{"compound": "monoclinic Y₃Sc₃C₂", "space_group": "C2/m", "system": "C2/m chemical order, 50% hetero-pairs", "method": "HSE06", "remark": "doubtful: it includes the strain energy of another functional's geometry", "E − E(C2 ordering) [meV per atom]": -14.27}
{"compound": "orthorhombic Cu₂Ga₂SeTe₃", "space_group": "Amm2", "method": "vdW-DF3-opt1", "remark": "doubtful: it includes the strain energy of another functional's geometry", "E − E(C2 ordering) [meV per atom]": 53.92}
{"compound": "monoclinic Li₂PbSnS₂Se₂", "space_group": "P2", "system": "P2 chemical order, 44% hetero-pairs", "method": "PBE0", "remark": "doubtful: it includes the strain energy of another functional's geometry", "E − E(C2 ordering) [meV per atom]": 5.268}
{"compound": "triclinic Be₂Si₂P₃As", "space_group": "P1", "system": "P1 chemical order, 58% hetero-pairs", "method": "optB86b-vdW", "remark": "doubtful: it includes the strain energy of another functional's geometry", "E − E(C2 ordering) [meV per atom]": 38.44}